Formula, Space group, System, Method, Result
La2MoN3, Immm, "(001) surface, slab: large", r²SCAN, O adsorption energy (r2SCAN) -1.01 eV
Hf₃ZrC₄ (hafnium zirconium carbide), #221, "(100) facet, slab: large", r²SCAN, O adsorption energy (r2SCAN) -0.169 eV
(10-10) Hf₃SiC₂ surface, #194, -, r²SCAN, O adsorption energy (r2SCAN) -2.164 eV
PtTi3N2, P63/mmc, (10-10) surface, r²SCAN, O adsorption energy (r2SCAN) -2.019 eV
(10-11) AlB2-type ZrB₂ surface, -, -, r²SCAN, O adsorption energy (r2SCAN) -2.539 eV
(100) intermetallic SrPd₆HgBi₄ surface, #2, slab: large, r²SCAN, O adsorption energy (r2SCAN) 0.514 eV; r²SCAN adsorption energy of OOH 2.66 eV; atomic oxygen adsorption energy minus OOH adsorption energy from the r²SCAN meta-GGA -2.15 eV
(001) intermetallic SrRhGa₆ surface, #123, slab: large, r²SCAN, O adsorption energy (r2SCAN) -0.50 eV; r²SCAN adsorption energy of CO -0.61 eV; atomic oxygen adsorption energy minus CO adsorption energy from the r²SCAN meta-GGA 0.105 eV
ScNi4Sn, F-43m, -, r²SCAN, O adsorption energy (r2SCAN) -0.81 eV; C adsorption energy (r2SCAN) 1.86 eV; E_ads(C) − E_ads(O) (r2SCAN) 2.67 eV
(112) intermetallic SrAl₄ surface, #139, -, r²SCAN, O adsorption energy (r2SCAN) -2.092 eV
(100) TaSiAs surface, #129, slab: large, r²SCAN, O adsorption energy (r2SCAN) -1.76 eV; F adsorption energy (r2SCAN) -2.10 eV; E_ads(O) − E_ads(F) (r2SCAN) 0.34 eV
HfTa₂N (hafnium tantalum nitride), #129, (001) facet, r²SCAN, O adsorption energy (r2SCAN) -0.963 eV
(001) Mn₈Si₂B₃ surface, #59, -, r²SCAN, O adsorption energy (r2SCAN) -1.40 eV; N adsorption energy (r2SCAN) -1.21 eV; E_ads(N) − E_ads(O) (r2SCAN) 0.183 eV
(112) intermetallic Fe₃Ni₃Pt₂ surface, #47, -, r²SCAN, O adsorption energy (r2SCAN) -0.75 eV; N adsorption energy (r2SCAN) -0.30 eV; E_ads(N) − E_ads(O) (r2SCAN) 0.444 eV
(110) intermetallic Fe₁₃Ir₃ surface, #221, slab: large, r²SCAN, O adsorption energy (r2SCAN) -1.149 eV
Pt₅ZnAs (platinum zinc arsenide), #123, (001) facet, r²SCAN, O adsorption energy (r2SCAN) 1.644 eV; r²SCAN adsorption energy of OOH 3.92 eV; atomic oxygen adsorption energy minus OOH adsorption energy from the r²SCAN meta-GGA -2.27 eV
Sr3RhZn3, C2/m, (20-1) surface, r²SCAN, O adsorption energy (r2SCAN) -1.94 eV; r²SCAN adsorption energy of CO -1.87 eV; atomic oxygen adsorption energy minus CO adsorption energy from the r²SCAN meta-GGA -0.068 eV
(10-11) AlB2-type TaB₂ surface, -, -, r²SCAN, O adsorption energy (r2SCAN) -1.495 eV
Co3Se4, C2/m, "(20-1) surface, slab: large", r²SCAN, O adsorption energy (r2SCAN) 2.172 eV
(100) cubic NiAs₂ surface, -, -, r²SCAN, O adsorption energy (r2SCAN) 1.282 eV; r²SCAN adsorption energy of OOH 3.75 eV; atomic oxygen adsorption energy minus OOH adsorption energy from the r²SCAN meta-GGA -2.47 eV
(0001) La₂NH surface, #166, -, r²SCAN, O adsorption energy (r2SCAN) -2.961 eV
Fe2Co3Ge, P-3m1, (10-14) surface, r²SCAN, O adsorption energy (r2SCAN) -0.869 eV
Hf₄ZrMnSb₂ (hafnium zirconium manganese antimonide), #140, "(110) facet, slab: large", r²SCAN, O adsorption energy (r2SCAN) -3.44 eV
(112) intermetallic Y₂Rh₂In surface, #71, -, r²SCAN, O adsorption energy (r2SCAN) -1.943 eV
LaCu3Fe4O12, Im-3, (110) surface, r²SCAN, O adsorption energy (r2SCAN) 2.058 eV; r²SCAN adsorption energy of OOH 3.11 eV; atomic oxygen adsorption energy minus OOH adsorption energy from the r²SCAN meta-GGA -1.05 eV